1. hcp Ag in P63/mmc, +1% biaxial strain in the (0001) plane: PBE density of states within about 0.2 eV of the Fermi level 0.294 states/eV per atom, mean Fermi velocity 13.05 10⁵ m/s, Drude plasma energy (mean over directions) 8.821 eV, Drude plasma energy (in the basal plane) 8.784 eV, Drude plasma energy (along c) 8.894 eV, resistivity times mean free path, ρλ (mean over directions) 8.654 10⁻¹⁶ Ω m² [observed: unstrained Ag (Fm-3m): plasma energy 9.2 eV (Drude plasma energy), plasma energy 9.01 eV, plasma energy 9.1 eV (Drude model parameter)]
2. ZrRuSi in F-43m: PBEsol density of states within about 0.2 eV of the Fermi level 1.464 states/eV per atom, mean Fermi velocity 2.774 10⁵ m/s, Drude plasma energy (mean over directions) 4.658 eV, resistivity times mean free path, ρλ (mean over directions) 7.550 10⁻¹⁶ Ω m²